Computed values

When a sheet of Bi2S2Te (space group R-3m) (1 layer) is calculated with MACE-MPA-0+D3(BJ) (machine-learned potential), the energy of cleavage is 0.3 J m⁻². We ran rVV10 on a nanosheet of trigonal AsP (space group P3m1) (4L) and found that its energy of cleavage is 0.4 J m⁻².